| Crystal | Symmetry | Method | ρ<sub>calc</sub> [g/cm3] |
|---|---|---|---|
| Mn3Ti5O12 | P1 | r2SCAN+U | 4.58 |